| Crystal | Case | Theory | Remark | Result |
|---|---|---|---|---|
| Mg substituting for Ni at the (110) twin boundary in MnP-type NiSi | 1.47 solute atoms per nm² | r²SCAN | - | min. Mg-Si interatomic distance, d_min 2.49 angstrom; min. Mg-Ni interatomic distance, d_min 2.62 angstrom; magnesium solute charge by Bader partitioning 1.60 e; normal expansion relative to the clean grain boundary 0.10 angstrom |
| C54 TiSi2 (011) twin boundary with Mg substituting for Si | solute density 3.53 per nm², axis labels chosen so that a < b < c | r²SCAN | the solute's site lies off the boundary plane | min. Mg-Si interatomic distance, d_min 2.61 angstrom; min. Mg-Ti interatomic distance, d_min 2.72 angstrom; magnesium solute charge by Bader partitioning 1.52 e; normal expansion relative to the clean grain boundary 0.17 angstrom |